When scandium tantalate (P-4m2, tetragonal) is calculated with PBE, the heat of formation is -3.10 eV atom⁻¹.
When Cd2GeZnSe4 (Amm2, orthorhombic) (at p = 6 GPa) is calculated with PBE+D3(BJ), the lattice parameter a is 5.429 angstrom, the lattice parameter b is 7.671 angstrom, the unit-cell parameter c is 7.672 angstrom, the crystal density is 7.056 g/cm³, the mean distance to the closest neighbouring atom is 2.709 angstrom and the mean radius of the first coordination shell around the selenium site is 2.712 angstrom.
We ran PET-OMat-S (machine-learned potential) on alpha-gallia (R-3c, rhombohedral) (+2% equibiaxial strain in (0001), other strain components zero) and found that its wavenumber of the lowest-lying optical phonon at the Brillouin zone centre (negative if imaginary) is 127.7 cm-1.
We ran PBE on Cd2SeTe (R-3m, rhombohedral) and found that its DOS near EF (about ±0.2 eV) is 0.322 states/eV per atom and its Fermi-surface average of vF is 4.314 10⁵ m/s.